DFT results

formula  space group  functional  bulk modulus [GPa]
monoclinic Co₂PdNi₂  C2/m, no. 12  EAM (force field)  166
tetragonal TaVNbRu  P4mm, no. 99  PBEsol  229
hexagonal SrMgGa₄  P6̄m2, no. 187  PET-OMAD-S (machine-learned potential)  48
TaWMo2N4  P-3m1  PBEsol  381